4H-silicon carbide [P63mc], fluorine in an interstitial position (F_i), energetically preferred configuration in each charge state / DD-r2SCAN (remark: not checked against measurements) / relaxation volume in charge state +1 with the Fermi level at the valence band maximum 10.0 Å^3 / relaxation volume ΔV_rel of the +1 charge state, Fermi energy at the conduction band edge 10.5 Å^3 / gradient of formation energy against tensile biaxial strain, (001) plane, charge +1, p-type limit (E_F at VBM) -88 meV/% / lowest slope of formation energy vs. tensile strain among defect orientations, uniaxial stress along [100], charge +1, Fermi level at the valence band maximum -37 meV/% / maximum strain derivative of the defect formation energy over orientations, uniaxial tension along [100], charge state +1, Fermi level at the VBM -31 meV/%
w-aluminum nitride, phosphorus substitutional on nitrogen (PN), energetically preferred configuration in each charge state / r²SCAN (remark: not checked against measurements) / relaxation volume in charge state +1 with the Fermi level at the valence band maximum 14.6 Å^3 / relaxation volume ΔV_rel of the +1 charge state, Fermi energy at the conduction band edge 21.3 Å^3 / gradient of formation energy against tensile biaxial strain, (001) plane, charge +1, p-type limit (E_F at VBM) -281 meV/% / strain derivative of the defect formation energy under uniaxial tension along [100], charge state +1, Fermi level at the VBM -100 meV/%
NiSi (nickel monosilicide) [Pnma], magnesium substitutional on silicon (MgSi) / r²SCAN / point-defect relaxation volume from a 192-site supercell calculation 4.0 Å^3 / shortest defect–Ni distance 2.43 Å / Δr(Mg), displacement of the defect atom from the site centre 0.19 Å / Bader charge on the Mg point-defect atom 1.59 e
fcc gold, copper–vacancy defect pair (CuAu–VAu), minimum-energy geometry along the jump path / r²SCAN (remark: a rival form or path lies close; the same calculation in PBEsol missed its lab check) / relaxation volume ΔV_rel -13.0 Å^3
beta-silicon nitride [P63/m], silicon–hydrogen defect pair (Si_N–H_i), energetically preferred configuration in each charge state / DD-r2SCAN (remark: not checked against measurements) / V_rel (q = 0) 15.2 Å^3 / strain derivative of the formation energy in charge state 0 under tensile biaxial strain in the (001) plane -363 meV/% / dE_f/dε for uniaxial stress ∥ [100] (ε > 0 in tension, q = 0, min. over orientations) -225 meV/% / highest slope of formation energy vs. tensile strain among defect orientations, uniaxial stress along [100], charge 0 40 meV/%
Al3Ni2 [P-3m1], carbon in an interstitial position (C_i), ground-state configuration, C adjacent to 1 Ni and 4 Al / r²SCAN (remark: rough, from a coarse k-mesh) / relaxation volume ΔV_rel 7.8 Å^3
alpha-aluminium oxide [R-3c], zirconium in an interstitial position (Zr_i), minimum-energy geometry along the jump path / r²SCAN (remark: a rival form or path lies close; not checked against measurements) / relaxation volume in charge state +2 with the Fermi level at the valence band maximum 28.8 Å^3 / relaxation volume ΔV_rel of the +2 charge state, Fermi energy at the conduction band edge 44.7 Å^3
InGaZnO4 (IGZO) [P2/m], oxygen–oxygen defect pair (O_i–O_i), ordered cation sublattice, most stable configuration taken separately for each charge state / r²SCAN (remark: not checked against measurements) / relaxation volume in charge state -2 with the Fermi level at the valence band maximum 14.6 Å^3 / relaxation volume ΔV_rel of the -2 charge state, Fermi energy at the conduction band edge 8.2 Å^3 / gradient of formation energy against tensile biaxial strain, (001) plane, charge -2, p-type limit (E_F at VBM) -312 meV/% / strain derivative of the defect formation energy under uniaxial tension along [100], charge state -2, Fermi level at the VBM -94 meV/%